## NaKSeO4 (No. 82)
PBEsol results
single-crystal elastic constant C33: 24.47 GPa
single-crystal elastic constant C44: 4.51 GPa
ν_H: 0.392
polycrystalline P-wave velocity: 3.629 km s⁻¹
aggregate shear-wave velocity V_S: 1.532 km s⁻¹
Debye temperature from elastic constants: 188.2 K

## Ca2RhAgN (No. 123)
PBEsol results
single-crystal elastic constant C33: 339.0 GPa
single-crystal elastic constant C44: 33.78 GPa
ħω_p (directional average): 4.640 eV
in-plane Drude plasma frequency: 2.818 eV
intraband plasma frequency ω_p (E ∥ c): 6.979 eV
ρ × λ (directional average): 14.74 10⁻¹⁶ Ω m²

## TiTaNbC3 (No. 164)
HSE06 results
single-crystal elastic constant C33: 590.4 GPa
single-crystal elastic constant C44: 252.2 GPa
ν_H: 0.202
polycrystalline P-wave velocity: 8.261 km s⁻¹
aggregate shear-wave velocity V_S: 5.048 km s⁻¹
Debye temperature from elastic constants: 753.4 K

## CuGa3Bi2Se2 (No. 115)
HSE06 results
single-crystal elastic constant C33: 69.53 GPa
single-crystal elastic constant C44: 33.22 GPa
ν_H: 0.280
polycrystalline P-wave velocity: 3.627 km s⁻¹
aggregate shear-wave velocity V_S: 2.004 km s⁻¹
Debye temperature from elastic constants: 221.8 K